According to RPBE on rescaled r²SCAN geometries, O trapped at a vacancy of Ni in Ni3Al (Pm-3m) (remark: not checked against measurements; run without spin, though r2SCAN would give the crystal moments) has a common logarithm of the vacancy content per matrix atom that puts half of the O in O–vacancy complexes at 100 °C of -16.2, a common logarithm of the vacancy content per matrix atom that puts half of the O in O–vacancy complexes at 400 °C of -9.3 and a common logarithm of the vacancy content per matrix atom that puts half of the O in O–vacancy complexes at 800 °C of -6.1.
At the RPBE on rescaled r²SCAN geometries level, O at a vacancy trap on the Al sublattice of tetragonal TiAl (P4/mmm, tetragonal) (remark: not checked against measurements; run without spin, though r2SCAN would give the crystal moments) shows a common logarithm of the vacancy content per matrix atom that puts half of the O in O–vacancy complexes at 100 °C of -19.9, a common logarithm of the vacancy content per matrix atom that puts half of the O in O–vacancy complexes at 400 °C of -11.4 and a common logarithm of the vacancy content per matrix atom that puts half of the O in O–vacancy complexes at 800 °C of -7.6.